First-principles data

HSE06 predicts that a potassium atom occupying an aluminum lattice site (K(Al)) in monoclinic ordered Ga0.125Al0.875N (Cm, No. 8) (ordered-alloy cell, site 2a, N coordination number 4, mean interatomic distance to these N atoms 1.90 Å) has a minimum K–N interatomic distance in charge state -1 of 2.30 Å, a K displacement from the ideal lattice site, charge state -1 of 0.20 Å, a minimum K–N interatomic distance in charge state -2 of 2.36 Å and a K displacement from the ideal lattice site, charge state -2 of 0.13 Å.